| compound | symmetry | system | functional | ionization energy [eV] |
|---|---|---|---|---|
| Hg2SeTe | P-4m2 | (100) surface, 11.2 Å film | LDA | 5.11 |